Calculated properties

1. F4̄3m BeTe(110) on R3m BaTiO₃(112̄0), lattice match 2: r2SCAN+rVV10 work of separation W_sep 1.07 J/m², shortest interfacial contact distance 1.54 Å, interface dipole potential 1.63 eV
2. I41/amd YSi2(103) on P4/nmm LaCuOSe(101), fit 2: r2SCAN+rVV10 with HSE06 band edges (remark: this method failed a lab check: a barrier's change between two metals on one substrate) φBn 1.62 eV, φBp 1.00 eV
3. Fm3̄m Cu(110) on Pnnm PtO₂(010): r2SCAN+rVV10 shortest interfacial contact distance 1.92 Å, interface dipole potential -3.00 eV
4. TaW in Fd-3m: r2SCAN meta-GGA ΔHf -0.07 eV per atom
5. R32 Ni₃S₂(011̄2) on R3̄m SrZrN₂(101̄4), lattice match 2: r2SCAN+rVV10 (remark: this method failed a lab check: work of separation) work of separation W_sep 1.82 J/m²
6. Fm3̄m Al(100) on I4̄2m Cu₂HgGeS₄(001): r2SCAN+rVV10 (remark: this method failed a lab check: work of separation) work of separation W_sep 1.02 J/m²
7. Ia-3 Lu2O3(110) on Pnma GdGaO3(100): r2SCAN+rVV10 with HSE06 band edges (remark: 4f levels left out) valence band discontinuity ΔEv (positive if higher in Lu₂O₃) 0.732 eV, conduction band discontinuity ΔEc (positive if higher in Lu₂O₃) 0.625 eV
8. Zr(0001) on Li2O(111) (antifluorite structure): r2SCAN+rVV10 with HSE06 band edges φBn 4.04 eV
9. Pm3̄m VTc(111)/P6₃/mmc GaSe(0001) interface: r2SCAN+rVV10 with HSE06 band edges (remark: this method failed a lab check: a barrier's change between two metals on one substrate) φBn 0.758 eV, φBp 1.04 eV
10. Pm3̄m MgAu(111) on Pa3̄ RuTe₂(111), lattice match 3: r2SCAN+rVV10 shortest interfacial contact distance 2.80 Å, interface dipole potential -1.21 eV
11. β-Ga₂O₃/β-AlInₓGa₁₋ₓO₃ (x = 0.5) interface, coherently strained to (2̄01)-oriented β-AlIn₀.₅Ga₀.₅O₃: a dielectric-dependent hybrid+SOC conduction band discontinuity ΔEc (positive if higher in β-AlIn₀.₅Ga₀.₅O₃) 0.408 eV, calculated band gap Eg of β-Ga₂O₃ 4.87 eV, calculated band gap Eg of β-AlIn₀.₅Ga₀.₅O₃ 5.14 eV
12. TiIrGe in Pnma, partner: Ru(0001), face: (0 1 0): a learned potential, on a structure that it relaxed and DFT didn't work of adhesion to Ru(0001) from a machine-learning potential (structure relaxed with the potential, not with DFT) 4.98 J/m², MLIP wetting ratio with Ru(0001) (MLIP-relaxed structure, no DFT relaxation) 0.765, interface energy with Ru(0001) from a machine-learned potential (structure relaxed with that potential, not DFT) 0.90 J/m²